First-principles data

According to r²SCAN+rVV10, a substitutional Al atom (Al_Sn) in white tin (Sn) (6.25% Al-doped) has an electronic density of states near the Fermi level (within about 0.4 eV) of 0.458 states/eV per atom.

At the rev-vdW-DF2 level, a Bi-on-Mo substitution (Bi_Mo) in MoTaSe2Te2 in P3m1 (on 1 of 4 sublattice sites) shows an electronic density of states near the Fermi level (within about 0.4 eV) of 0.634 states/eV per atom.

According to optB88-vdW, a Cl-on-Se substitution (Cl_Se) (site 3 of 3) in a sheet of PdTa2Se6 (8.33% Cl-doped) (remark: doubtful) has an electronic density of states near the Fermi level (within about 0.4 eV) of 0.211 states/eV per atom.

At the DFT-PBEsol level, neutral antisite Cu on the Si sublattice (Cu_Si) in CuZrSiAs in P4/nmm (32-atom host supercell) shows an electronic density of states near the Fermi level (within about 0.4 eV) of 0.248 states/eV per atom.

At the DFT-PBE level, a Mn-on-Li substitution (Mn_Li) (next to 4 Ga and 4 Li) in GaAuLi2 in F-43m (on 1 of 16 sublattice sites) shows an electronic density of states near the Fermi level (within about 0.4 eV) of 0.335 states/eV per atom, an electron spin polarization in an energy window around E_F of -10.42 %, a cell spin magnetic moment of 3.59 μ_B and a largest local magnetic moment (spin contribution) of 3.560 μ_B.

At the DFT-PBEsol level, a Ga-on-Sn substitution (Ga_Sn) (next to 1 Ge and 3 Sn) in ordered Ge0.25Sn0.75 in P2/m (16.7% Ga-doped) shows an electronic density of states near the Fermi level (within about 0.4 eV) of 0.262 states/eV per atom.

At the DFT-r2SCAN level, In4PAs2Sb in Cmmm shows an electronic density of states near the Fermi level (within about 0.4 eV) of 0.440 states/eV per atom.

At the DFT (LDA) level, Bi substituting for Si (next to 6 Si, 1 Ti, 3 W and 2 Zr) in ZrW2TiSi4 in Pmm2 (1 in 16) shows an electronic density of states near the Fermi level (within about 0.4 eV) of 0.594 states/eV per atom.

At the PBE+rVV10L level, Al2CuIr in Cmme shows an electronic density of states near the Fermi level (within about 0.4 eV) of 0.081 states/eV per atom.

According to revPBE, InSn2SbSe5 in Cm has an electronic density of states near the Fermi level (within about 0.4 eV) of 0.244 states/eV per atom.

According to rSCAN, the neutral N self-interstitial (N_i) in CrTiN2 in P4/mmm (32-atom host supercell) has an electronic density of states near the Fermi level (within about 0.4 eV) of 0.377 states/eV per atom, an electron spin polarization in an energy window around E_F of 0.64 %, a cell spin magnetic moment of 16.24 μ_B and a largest local magnetic moment (spin contribution) of 2.624 μ_B.

At the DFT (LDA) level, Nb2TaTiN4 in P3m1 shows an electronic density of states near the Fermi level (within about 0.4 eV) of 0.308 states/eV per atom.